Simulation summary

[LAK on r2SCAN geometries] amorphous InGaZnO4, Ga atom (bonded to 5 O; 3.67 Å from the defect) at an O vacancy (charge 0; the missing O was bonded to 2 Ga and 1 Zn; nearest metals Ga at 1.6 Å, Zn at 1.6 Å, Ga at 1.7 Å, Zn at 3.1 Å and In at 3.3 Å) (remark: such values missed their lab check; a learned potential made the glass): ⁷¹Ga quadrupolar coupling constant C_Q = 23.0 MHz